First-principles data

formula & case & functional & remark & C_Q(⁶⁷Zn) [MHz] \\
\hline
amorphous oxide with a metal composition of In:Ga:Zn = 5:1:6 & Zn atom (bonded to 4 O; 2.86 Å from the defect) at an O vacancy holding one H (charge +1; as H on metal; the missing O was bonded to 2 In and 2 Zn; nearest metals In at 1.8 Å, In at 2.1 Å, Zn at 2.4 Å, Zn at 2.7 Å and Zn at 2.9 Å) & HSE06 on r2SCAN geometries & such values missed their lab check; a learned potential made the glass; includes a lasting rearrangement of the glass; the sign means little, as η is near 1 & -20.4 \\
indium zinc oxide (amorphous, 1 In per 2 Zn) & Zn atom (bonded to 4 O; 3.08 Å from the defect) at an O vacancy (charge +2; the missing O was bonded to 2 In and 2 Zn; nearest metals Zn at 2.2 Å, Zn at 2.7 Å, In at 2.8 Å, In at 3.0 Å and Zn at 3.1 Å) & LAK on r2SCAN geometries & such values missed their lab check; a learned potential made the glass & -17.2 \\
gallium zinc oxide (amorphous, 1 Ga per 2 Zn) & Zn atom (bonded to 5 O; 3.64 Å from the defect) at an O vacancy holding one H (charge -1; as H on metal; the missing O was bonded to 1 Ga and 3 Zn; nearest metals Zn at 1.7 Å, Ga at 1.9 Å, Zn at 1.9 Å, Zn at 2.0 Å and Zn at 3.5 Å) & HSE06 on r2SCAN geometries & such values missed their lab check; a learned potential made the glass; it may ionize in a larger cell; metals trap two of the electrons, and in HSE06 such forms are almost never as stable as charge +1 & 16.6 \\
amorphous oxide with a metal composition of In:Ga:Zn = 2:1:2 & Zn atom (bonded to 4 O; 3.81 Å from the defect) at an O vacancy holding one H (charge +1; as H on metal; the missing O was bonded to 1 In, 1 Ga and 1 Zn; nearest metals Ga at 1.9 Å, Zn at 2.2 Å, Zn at 2.7 Å, In at 3.0 Å and Ga at 3.7 Å) & LAK on r2SCAN geometries & such values missed their lab check; a learned potential made the glass; the sign means little, as η is near 1 & 22.3 \\